Simulation summary

| formula | case | theory | remark | result |
|---|---|---|---|---|
| Cu solute at the Σ9 (114)[1-10] STGB in bcc W | 1.17 solute atoms/nm² | PBEsol | the same calculation in r2SCAN missed its lab check | ΔE$_{seg}$ of the lowest-energy segregation site vs. the most stable bulk W site (negative = favourable) -1.17 eV |
| B diffusion along the coherent interface of W(001) with TiN(001) | matched at 1:1 surface cells, rotated by 0°, TiN strained by 5.9% and 5.9% | PBEsol | the same calculation in r2SCAN missed its lab check; an idealized interface | segregation energy from the energetically most favorable site in bulk tungsten (negative if exothermic) -1.57 eV |